DFT results

With r2SCAN+D3(BJ)-ATM, we obtain for the (10-11) surface of Nb2O3 (R-3) (12.5 Å film) a surface energy γ of 1.07 J/m2.

With HSE06, we obtain for the (010) surface of Ca3Zn2Si4 (C2/m) (4.1 Å film) (remark: doubtful: it includes the strain energy of another functional's geometry) a surface energy γ of 0.98 J/m2.